transition-state theory on RPBE predicts that a single tungsten atom on the (111) face of aluminum (remark: the same calculation in r2SCAN+rVV10 missed its lab check on barriers; functionals disagree on its spin; the prefactor is assumed, and may be tenfold off; only a scale, as the barrier is under 3 kT) has a rate constant k_ex(25 °C) per path for exchange with a surface atom of 3.4e+11 s⁻¹, a rate constant k_ex(100 °C) per path for exchange with a surface atom of 7.5e+11 s⁻¹, a rate constant k_ex(250 °C) per path for exchange with a surface atom of 2.1e+12 s⁻¹ and a rate constant k_ex(400 °C) per path for exchange with a surface atom of 3.8e+12 s⁻¹.

transition-state theory on RPBE with r2SCAN+rVV10's prefactor predicts that a single Mo adatom on Au(111) (remark: the same calculation in r2SCAN+rVV10 missed its lab check on barriers; the prefactor is assumed, and may be tenfold off) has a rate constant k_ex(25 °C) per path for exchange with a surface atom of 6.9e+06 s⁻¹, a rate constant k_ex(100 °C) per path for exchange with a surface atom of 8.4e+07 s⁻¹, a rate constant k_ex(250 °C) per path for exchange with a surface atom of 1.5e+09 s⁻¹ and a rate constant k_ex(400 °C) per path for exchange with a surface atom of 7.1e+09 s⁻¹.

transition-state theory on PBEsol predicts that a single Cu adatom on one layer of pseudomorphic Ni on Ru(0001) (remark: not checked against measurements; the added element's arrangement is assumed; the prefactor is assumed, and may be tenfold off) has a rate constant k_ex(25 °C) per path for exchange with a surface atom of 61 s⁻¹, a rate constant k_ex(100 °C) per path for exchange with a surface atom of 8000 s⁻¹, a rate constant k_ex(250 °C) per path for exchange with a surface atom of 2.1e+06 s⁻¹ and a rate constant k_ex(400 °C) per path for exchange with a surface atom of 4.5e+07 s⁻¹.

transition-state theory on RPBE with r2SCAN+rVV10's prefactor gives a single tungsten atom on the (110) face of copper (remark: the same calculation in r2SCAN+rVV10 missed its lab check on barriers; the adatom is metastable, as it's lower once it enters or rearranges the surface; functionals disagree on its spin; the prefactor is assumed, and may be tenfold off; only a scale, as the barrier is under 3 kT) a rate constant k_ex(25 °C) per path for exchange with a surface atom of 2.6e+11 s⁻¹, a rate constant k_ex(100 °C) per path for exchange with a surface atom of 4.3e+11 s⁻¹, a rate constant k_ex(250 °C) per path for exchange with a surface atom of 7.7e+11 s⁻¹ and a rate constant k_ex(400 °C) per path for exchange with a surface atom of 1.1e+12 s⁻¹.

transition-state theory on r2SCAN+rVV10 gives an isolated Mo adatom on W(110) with 25% Ag in the top layer (remark: not checked against measurements; the added element's arrangement is assumed; the prefactor is assumed, and may be tenfold off) a rate constant k_ex(25 °C) per path for exchange with a surface atom of 5.2e-16 s⁻¹, a rate constant k_ex(100 °C) per path for exchange with a surface atom of 2.3e-10 s⁻¹, a rate constant k_ex(250 °C) per path for exchange with a surface atom of 0.00065 s⁻¹ and a rate constant k_ex(400 °C) per path for exchange with a surface atom of 2.4 s⁻¹.

transition-state theory on r2SCAN+rVV10 gives a single Co adatom on one layer of pseudomorphic Ag on Mo(110) (remark: not checked against measurements; the clean slab's structure differs between functionals; the added element's arrangement is assumed; the prefactor is assumed, and may be tenfold off) a rate constant k_ex(25 °C) per path for exchange with a surface atom of 0.0057 s⁻¹, a rate constant k_ex(100 °C) per path for exchange with a surface atom of 5.0 s⁻¹, a rate constant k_ex(250 °C) per path for exchange with a surface atom of 11000 s⁻¹ and a rate constant k_ex(400 °C) per path for exchange with a surface atom of 820000 s⁻¹.

transition-state theory on RPBE with PBEsol's prefactor predicts that a single iridium atom on the (110) face of rhodium (remark: the same calculation in r2SCAN+rVV10 missed its lab check on barriers; functionals disagree on its spin; the prefactor is assumed, and may be tenfold off) has a rate constant k_ex(25 °C) per path for exchange with a surface atom of 2.1 s⁻¹, a rate constant k_ex(100 °C) per path for exchange with a surface atom of 500 s⁻¹, a rate constant k_ex(250 °C) per path for exchange with a surface atom of 250000 s⁻¹ and a rate constant k_ex(400 °C) per path for exchange with a surface atom of 7.9e+06 s⁻¹.

transition-state theory on r2SCAN+rVV10 predicts that a single molybdenum atom on the (100) face of silver (remark: this method missed its lab check on barriers; the prefactor is assumed, and may be tenfold off) has a rate constant k_ex(25 °C) per path for exchange with a surface atom of 17 s⁻¹, a rate constant k_ex(100 °C) per path for exchange with a surface atom of 3100 s⁻¹, a rate constant k_ex(250 °C) per path for exchange with a surface atom of 1.1e+06 s⁻¹ and a rate constant k_ex(400 °C) per path for exchange with a surface atom of 3e+07 s⁻¹.

transition-state theory on RPBE with r2SCAN+rVV10's prefactor predicts that a single Ir adatom on Ir(111) with Ge in a quarter of its top layer (remark: not checked against measurements; the adatom is metastable, as it's lower once it enters or rearranges the surface; the adatom is partly embedded, or the surface buckles under it; the added element's arrangement is assumed; the prefactor is assumed, and may be tenfold off) has a rate constant k_ex(25 °C) per path for exchange with a surface atom of 3e+09 s⁻¹, a rate constant k_ex(100 °C) per path for exchange with a surface atom of 1.3e+10 s⁻¹, a rate constant k_ex(250 °C) per path for exchange with a surface atom of 6.6e+10 s⁻¹ and a rate constant k_ex(400 °C) per path for exchange with a surface atom of 1.7e+11 s⁻¹.

transition-state theory on RPBE gives an isolated Cu adatom on Co(0001) with 25% Sb in the top layer (remark: not checked against measurements; the added element's arrangement is assumed; the prefactor is assumed, and may be tenfold off) a rate constant k_ex(25 °C) per path for exchange with a surface atom of 0.068 s⁻¹, a rate constant k_ex(100 °C) per path for exchange with a surface atom of 34 s⁻¹, a rate constant k_ex(250 °C) per path for exchange with a surface atom of 40000 s⁻¹ and a rate constant k_ex(400 °C) per path for exchange with a surface atom of 2e+06 s⁻¹.

transition-state theory on RPBE with r2SCAN+rVV10's prefactor gives an isolated Ru adatom on Ru-doped Ta(110) (25% substitution in the first layer) (remark: not checked against measurements; the added element's arrangement is assumed; the prefactor is assumed, and may be tenfold off) a rate constant k_ex(25 °C) per path for exchange with a surface atom of 0.061 s⁻¹, a rate constant k_ex(100 °C) per path for exchange with a surface atom of 31 s⁻¹, a rate constant k_ex(250 °C) per path for exchange with a surface atom of 37000 s⁻¹ and a rate constant k_ex(400 °C) per path for exchange with a surface atom of 1.9e+06 s⁻¹.

transition-state theory on r2SCAN+rVV10 with PBEsol's prefactor predicts that a single palladium atom on the (110) face of platinum (remark: this method missed its lab check on barriers; the slab's magnetism may be an artefact; the prefactor is assumed, and may be tenfold off) has a rate constant k_ex(25 °C) per path for exchange with a surface atom of 0.0047 s⁻¹, a rate constant k_ex(100 °C) per path for exchange with a surface atom of 4.3 s⁻¹, a rate constant k_ex(250 °C) per path for exchange with a surface atom of 10000 s⁻¹ and a rate constant k_ex(400 °C) per path for exchange with a surface atom of 750000 s⁻¹.